DFT results

transition-state theory on r2SCAN+rVV10 predicts that the reaction O-H* + CoCp(CO)2 → O-Co(CO)2* + CpH (CoCp(CO)2 = dicarbonyl(cyclopentadienyl)cobalt) at a full inhibitor layer of acetic acid (bound by AcOH + OH* → C2H3O2* + H2O; 3.4 per nm²), less one molecule per cell, on non-crystalline SiO2 with 4.1 surface OH groups per square nanometer (supercell area 1.45 nm², p_gas = 10 Pa) (remark: not checked against measurements; one patch of a glass that a learned potential made; the slab has a lower form; with estimated vibrations) has a log₁₀ of the Arrhenius prefactor for the surface reaction starting from the adsorbed state, in s⁻¹, at 250 °C of 12.8 and a log10(k/s⁻¹) from the adsorbed state at 250 °C of -7.4. transition-state theory on r2SCAN+rVV10 gives the reaction CoCp(CO)2 → Co(C5H5)(CO)* + CO* (CoCp(CO)2 = dicarbonyl(cyclopentadienyl)cobalt) at a full inhibitor layer of butanethiol (bound by BuSH → C4H9S* + ½ H2; 6.1 per nm²) on clean copper (111) surface (supercell area 1.48 nm², p_gas = 10 Pa) (remark: not checked against measurements; from a constrained structure, not a true saddle; the inhibitors move aside, over an unknown barrier; the top may be a constrained point on the way into the layer; with estimated vibrations) a log₁₀ of the Arrhenius prefactor for the surface reaction starting from the adsorbed state, in s⁻¹, at 250 °C of 12.6 and a log10(k/s⁻¹) from the adsorbed state at 250 °C of -37.9. transition-state theory on r2SCAN+rVV10 predicts that the reaction Si2Cl6 → Si2Cl5* + Cl* at a full inhibitor layer of butanethiol (bound by BuSH → C4H9S* + ½ H2; 6.1 per nm²) on clean tungsten (110) surface (supercell area 1.48 nm², p_gas = 10 Pa) (remark: not checked against measurements; from a constrained structure, not a true saddle; the inhibitors move aside, over an unknown barrier; with estimated vibrations) has a log₁₀ of the Arrhenius prefactor for the surface reaction starting from the adsorbed state, in s⁻¹, at 400 °C of 12.4 and a log10(k/s⁻¹) from the adsorbed state at 400 °C of -38.9. transition-state theory on r2SCAN+rVV10 gives the reaction Mo(cht)(CO)3 → Mo(cht)(CO)2* + CO* (Mo(cht)(CO)3 = tricarbonyl(cycloheptatriene)molybdenum) at a full inhibitor layer of bis(dimethylamino)dimethylsilane (bound by SiMe2(NMe2)2 → SiC6H17N2* + ½ H2; 2.0 per nm²) on bare Mo(110) (1.54 nm² cell, gas at 10 Pa) (remark: not checked against measurements; from a constrained structure, not a true saddle; the inhibitors move aside, over an unknown barrier; the rate leaves out the wait in a deeper state, so may be far too fast; the top may be a constrained point on the way into the layer; with estimated vibrations) a log₁₀ of the Arrhenius prefactor for the surface reaction starting from the adsorbed state, in s⁻¹, at 250 °C of 10.1.